Computed values

At the LDA level, 1T-HfS2 shows a lowest optical phonon frequency at Γ (imaginary shown as negative) of 154.0 1/cm.
According to AM05, Cd2AsI in P3m1 has a lowest optical phonon frequency at Γ (imaginary shown as negative) of 34.59 1/cm.
At the r2SCAN level, SiPN3 in Amm2, orthorhombic shows a lowest optical phonon frequency at Γ (imaginary shown as negative) of 53.75 1/cm, a direction-averaged optical dielectric constant of 4.046 and a zero-frequency electronic refractive index (directional average) of 2.011.
According to PBE, ScBi2AlO6 in R3, rhombohedral has a lowest optical phonon frequency at Γ (imaginary shown as negative) of 92.81 1/cm.
At the PBE level, LiNbTeO6 in R3, rhombohedral shows a lowest optical phonon frequency at Γ (imaginary shown as negative) of 159.4 1/cm, a direction-averaged optical dielectric constant of 5.272, a zero-frequency electronic refractive index (directional average) of 2.296 and a birefringence (ne − no) of 0.056.
At the PBEsol level, Be2RuPt in P4/mmm, tetragonal ([100], [001] shear strain component = +1.2%) shows a lowest optical phonon frequency at Γ (imaginary shown as negative) of 116.7 1/cm.
At the PBEsol level, AlGaO3 in R3c, rhombohedral shows a lowest optical phonon frequency at Γ (imaginary shown as negative) of 189.1 1/cm, a direction-averaged optical dielectric constant of 3.801, a zero-frequency electronic refractive index (directional average) of 1.950 and a birefringence (ne − no) of -0.029.
According to PBEsol, wurtzite GaN in P63mc (+1.6% biaxial strain in the (11-20) plane) has a lowest optical phonon frequency at Γ (imaginary shown as negative) of 135.8 1/cm, a direction-averaged optical dielectric constant of 6.057 and a zero-frequency electronic refractive index (directional average) of 2.461. In experiments on unstrained GaN (hexagonal, P63mc), the electronic permittivity is 5.35 (298 K). In experiments on unstrained GaN (wurtzite, P63mc), the refractive index is 2.33 (visible range).
At the PET-OMAD-S (machine-learned potential) level, MgPb3S2Se2 in Cm, monoclinic shows a lowest optical phonon frequency at Γ (imaginary shown as negative) of 44.46 1/cm.
At the rVV10 level, SnO in Pmn21 (-2.4% biaxial strain in the (010) plane) shows a lowest optical phonon frequency at Γ (imaginary shown as negative) of 93.70 1/cm.
At the MACE-MPA-0 (machine-learned potential) level, SrZr3O6 in R32, rhombohedral shows a lowest optical phonon frequency at Γ (imaginary shown as negative) of -181.0 1/cm.
According to PBE, CaTiO3 in Pm-3m, cubic has a lowest optical phonon frequency at Γ (imaginary shown as negative) of -143.5 1/cm.
According to PBE, Rb3Cl2Br in P-3m1 (on the lattice of Cs3Cl2Br) has a lowest optical phonon frequency at Γ (imaginary shown as negative) of 28.23 1/cm, a direction-averaged optical dielectric constant of 2.476, a zero-frequency electronic refractive index (directional average) of 1.573 and a birefringence (ne − no) of 0.003.
According to rev-vdW-DF2, 1T-HfSe2 in P-3m1, trigonal has a lowest optical phonon frequency at Γ (imaginary shown as negative) of 94.14 1/cm.
According to MACE-MPA-0 (machine-learned potential), rock salt CsF in Fm-3m, cubic ((001)-plane biaxial strain: +3%) has a lowest optical phonon frequency at Γ (imaginary shown as negative) of 69.58 1/cm.
According to SevenNet-0+D3(BJ) (machine-learned potential), InGa3Te4 in P3m1, trigonal (at the lattice parameters of InGa3Se4) has a lowest optical phonon frequency at Γ (imaginary shown as negative) of 13.74 1/cm.
At the PET-OMAD-S (machine-learned potential) level, cubic Li3Bi shows a lowest optical phonon frequency at Γ (imaginary shown as negative) of 164.7 1/cm.
According to PBEsol, CdMgTe2 in P3m1 (+1.6% biaxial strain in the (0001) plane, other dimensions held) has a lowest optical phonon frequency at Γ (imaginary shown as negative) of 32.41 1/cm.
At the PET-OMAD-S (machine-learned potential) level, Ga3In3As2Sb4 in Cm, monoclinic shows a lowest optical phonon frequency at Γ (imaginary shown as negative) of 29.68 1/cm.
At the RPBE level, B3 ZnO (biaxially strained by +2% in the (111) plane, cell otherwise fixed) shows a lowest optical phonon frequency at Γ (imaginary shown as negative) of 311.1 1/cm.
At the PBE+D3(BJ) level, Mg3HgO4 in Cmmm, orthorhombic shows a lowest optical phonon frequency at Γ (imaginary shown as negative) of 111.0 1/cm.
According to PBEsol, CuPt-ordered InGaP2 in R3m, rhombohedral has a lowest optical phonon frequency at Γ (imaginary shown as negative) of 62.99 1/cm.
According to MACE-MPA-0 (machine-learned potential), HfMnB in P-62m, hexagonal has a lowest optical phonon frequency at Γ (imaginary shown as negative) of 118.4 1/cm.
At the PET-OMAD-S (machine-learned potential) level, orthorhombic tridymite (SiO2) in C2221, orthorhombic shows a lowest optical phonon frequency at Γ (imaginary shown as negative) of 43.23 1/cm.
According to EAM (force field), AlCu in P-6m2 (+2.4% biaxial strain in the (0001) plane) (remark: doubtful: it relaxed to a cell whose proportions differ from the given one's by over 8%) has a lowest optical phonon frequency at Γ (imaginary shown as negative) of 131.3 1/cm.
According to PET-MAD-S 1.6 (machine-learned potential), Hf2Nb3CN4 in Cm has a lowest optical phonon frequency at Γ (imaginary shown as negative) of 107.8 1/cm.
At the CHGNet 0.3.0+D3(BJ) (machine-learned potential) level, Se in P3121, trigonal shows a lowest optical phonon frequency at Γ (imaginary shown as negative) of 32.89 1/cm.
According to MACE-MPA-0 (machine-learned potential), PtNi2 in I4/mmm, tetragonal has a lowest optical phonon frequency at Γ (imaginary shown as negative) of 125.0 1/cm.
At the PBEsol level, Cd5HgTe6 in P3m1 shows a lowest optical phonon frequency at Γ (imaginary shown as negative) of 16.54 1/cm.
According to MACE-MPA-0 (machine-learned potential), PbAl2HfO6 in I-42m has a lowest optical phonon frequency at Γ (imaginary shown as negative) of -212.4 1/cm.
At the AM05 level, antifluorite Li2S in Fm-3m, cubic (biaxially strained by +2% in the (001) plane, cell otherwise fixed) shows a lowest optical phonon frequency at Γ (imaginary shown as negative) of 298.9 1/cm, a direction-averaged optical dielectric constant of 3.842, a zero-frequency electronic refractive index (directional average) of 1.960 and a birefringence (ne − no) of -0.004.
At the PBEsol level, α-W2C in P-3m1, trigonal ((0001)-plane biaxial strain: -1.6%) shows a lowest optical phonon frequency at Γ (imaginary shown as negative) of 126.1 1/cm.